When palladium sulfide [P63/mmc, No. 194] (biaxial ε_∥ = -1%, (0001) plane) is calculated with MACE-MPA-0 (machine-learned potential), the strain energy is 0.572 meV/atom and the mean biaxial stress (tension positive) is -0.502 GPa.
When langasite-type SnGa5La3O14 (biaxial ε_∥ = -3%, (0001) plane) is calculated with PET-OMAD-S (machine-learned potential), the strain energy is 15.41 meV/atom and the mean biaxial stress (tension positive) is -6.296 GPa.
We ran r2SCAN on SnPb3SeTe2S [Pmm2, No. 25] (biaxial ε_∥ = +0.8%, (001) plane) and found that its strain energy is 1.159 meV/atom and its mean biaxial stress (tension positive) is 0.732 GPa.
We ran PBEsol on Sr2AlNbO6 [Fm-3m] (+0.75% biaxial strain in the (111) plane) and found that its strain energy is 1.540 meV/atom and its mean biaxial stress (tension positive) is 2.783 GPa.
When MgCd4O5 [I4/m] (+2% uniaxial strain along [100], other dimensions held) is calculated with PBEsol (remark: doubtful: two programs disagree under PBEsol), the strain energy is 2.848 meV/atom.
We ran AM05 on černýite (copper cadmium tin sulfide) (+0.5% strain applied along the [110] axis) and found that its strain energy is 0.128 meV/atom and its σ_uniaxial (tensile > 0) is 0.392 GPa.
We ran SevenNet-0 (machine-learned potential) on CoIr2Fe [Pmmn, No. 59] (biaxial ε_∥ = +1%, (001) plane) and found that its strain energy is 2.378 meV/atom and its mean biaxial stress (tension positive) is 2.940 GPa.
When BiSn2LaO6 [R-3, No. 148] (uniaxial strain ∥ [11-20]: +1.5%, transverse dimensions constant) is calculated with r2SCAN, the strain energy is 0.859 meV/atom and the σ_uniaxial (tensile > 0) is 1.468 GPa.
We ran HSE06+D3 on POI3 [Pmn21, No. 31] (uniaxial strain ∥ [001]: +1.5%, transverse dimensions constant) and found that its strain energy is 0.305 meV/atom and its σ_uniaxial (tensile > 0) is 0.099 GPa.
We ran PBEsol on BaRh3Sn2 [P6/mmm] (-1% biaxial strain in the (11-20) plane) (remark: doubtful) and found that its strain energy is 3.144 meV/atom.
We ran PBEsol on AlBN2 [P3m1, No. 156] (+1.5% (0001) biaxial strain, out-of-plane dimension fixed) and found that its strain energy is 6.412 meV/atom and its mean biaxial stress (tension positive) is 8.363 GPa.
When anti-K2NiF4-type K4OBr2 (uniaxial strain ∥ [110]: +3%, transverse dimensions constant) is calculated with PBEsol, the strain energy is 2.138 meV/atom and the σ_uniaxial (tensile > 0) is 0.783 GPa.
We ran PET-MAD-S 1.6+D3(BJ) (machine-learned potential) on lithium orthovanadate [P2/c, No. 13] (-1% strain applied along the [010] axis) and found that its strain energy is 0.412 meV/atom and its σ_uniaxial (tensile > 0) is -1.702 GPa.
We ran CHGNet 0.3.0 (machine-learned potential) on Ni2Fe [P2/m] (+5.4% shear strain between [010] and [001]) and found that its strain energy is 3.345 meV/atom and its stress in shear is 1.892 GPa.
When VCoO4 [Cmmm, No. 65] (biaxial ε_∥ = -2%, (100) plane) is calculated with PET-MAD-S 1.6 (machine-learned potential), the strain energy is 15.02 meV/atom and the mean biaxial stress (tension positive) is -14.20 GPa.
We ran rev-vdW-DF2 on rhombohedral bismuth selenide [R-3m, No. 166] (-1.5% strain applied along the [1-100] axis) and found that its strain energy is 1.220 meV/atom and its σ_uniaxial (tensile > 0) is -0.878 GPa.